Calculated properties

| Compound | Space group | System | experiment | Theory | Result |
|---|---|---|---|---|---|
| zinc-blende cadmium(II) sulfide | - | at a pressure of 2 GPa | CdS (sphalerite, F-43m) at ambient pressure: band gap = 2.42 eV (298 K) | GW (G₀W₀@PBE) | calculated band gap 2.23 eV |
| WMoSe4 | - | sheet, +0.8% uniaxial strain along a shortest lattice vector | - | Stillinger-Weber (force field) | lowest optical phonon at the zone centre (negative if imaginary) 121.8 cm⁻¹ |
| lanthanum ruthenium bismuth oxide LaRu2BiO6 | R32, rhombohedral | - | - | WC | formation energy -1.58 eV per atom |
| Ga3PAsSb | Cm, monoclinic | - | - | PBEsol | lattice constant a 13.43 Å; lattice constant b 4.056 Å; lattice constant c 5.725 Å; density 5.140 g/cm³; mean distance to the nearest neighbour 2.422 Å; β of the conventional cell 115.2 ° |